First-principles data

* Ni2CoAuSe8 (C2/m): PBEsol+DMFT largest lasting moment of a d shell in the paramagnet 0.087 μB, largest instantaneous moment of a d shell 1.341 μB, mass enhancement of the quasiparticles 1.119
* TiSi2C3 (P3m1): r2SCAN+rVV10 density of states within about 0.2 eV of the Fermi level 0.458 states/eV per atom